The (Al_Zr–Y_Hf) defect complex in HZO (HfZrO₄) (Pc, no. 7) (polar orthorhombic phase, Hf and Zr in alternate (001) planes, charge -1, spin 1/2, about C1 symmetry, nucleus: Hf with 7 O at 2.01 to 2.29 Å, 3.22 Å from the atom with the most spin) was studied in PBEsol on HSE06 geometries (remark: this charge is never the stable one), where its net spin on the atom (in its Voronoi cell) equals -0.002 electrons.